Q: What does r²SCAN give for one impact of a neutral 50 eV Ar atom on clean Si(100)-p(2×2) with buckled dimers (incident at 55° from the normal, on a line that passes 0.80 Å from Si at the top and 1.31 Å from Si 1.4 Å below the top, slab at 0 K) (remark: not checked against measurements; one trajectory, not a mean)?
A: The lasting energy change (of the relaxed slab and whatever left it, at rest, over the untouched slab and the free projectile) is 5.68 eV.

Q: What does transition-state theory with Eckart tunneling on ωB97M-V//ωB97X-D3(BJ) give for the gas-phase oxidative addition Ir(CH2CHCH2)(CO)3 + Si2H6 → Ir(CH2CHCH2)(SiH3)2(CO)3 (remark: this method missed its lab check on rates; part of the path wasn't followed, so the barrier may be higher; may be far slower at low pressure)?
A: The log10 of the rate constant in cm³ molecule⁻¹ s⁻¹ (100 °C, high-pressure limit) is -24.4, the log10 of the rate constant in cm³ molecule⁻¹ s⁻¹ (200 °C, high-pressure limit) is -22.3, the log10 of the rate constant in cm³ molecule⁻¹ s⁻¹ (300 °C, high-pressure limit) is -20.9 and the log10 of the rate constant in cm³ molecule⁻¹ s⁻¹ (400 °C, high-pressure limit) is -19.9.